DFT results

According to r²SCAN+rVV10 and r²SCAN, YSb3S6 (space group P21/m) has a mean LO phonon frequency ωLO of 25 meV.